{"compound": "monoclinic hafnia", "system": "iridium-for-hafnium substitution (Ir_Hf), net magnetization 1 μB (q = -4), 0 μB (q = -5), metastable geometry for q = -5", "method": "HSE06", "remark": "one charge is never the lowest (negative U); an unsure charge correction; such energies were too low in their lab check", "vertical photoionization energy (electron release from charge -5) [eV]": 1.79}
{"compound": "gaseous WCl4(OH)", "system": "name: tetrachloro(hydroxo)tungsten", "method": "binary-encounter-Bethe (BEB) theory on Hartree-Fock orbitals with an ωB97M-V threshold", "remark": "not checked against measurements; Hartree-Fock's electronic state may differ from DFT's", "total electron-impact ionization cross section at 10 eV [Å²]": 0.0820, "total electron-impact ionization cross section at 12 eV [Å²]": 0.234, "total electron-impact ionization cross section at 15 eV [Å²]": 1.61, "total electron-impact ionization cross section at 20 eV [Å²]": 5.62, "total electron-impact ionization cross section at 30 eV [Å²]": 11.3, "total electron-impact ionization cross section at 50 eV [Å²]": 16.1}
{"compound": "tantalum", "space_group": "Im-3m, no. 229", "system": "interstitial carbon atom (C_i), most stable configuration on the diffusion path", "method": "RPBE", "remark": "the same calculation in PBEsol missed its lab check", "relaxation volume [Å³]": 8.0}
{"compound": "O interstitial in low-density amorphous InGaZnO4 (5.24 g/cm³)", "system": "peroxo site, q = 0 geometry: d(O–Zn) = 2.11 Å, d(O–In) = 2.21 Å, d(O′–Ga) = 1.90 Å, d(O′–In) = 2.25 Å", "method": "HISS", "remark": "a learned potential made the glass; not checked against measurements, and a related check on crystals missed; a single hole may be bound too weakly; one site in one model", "effective correlation energy U [eV]": -0.51}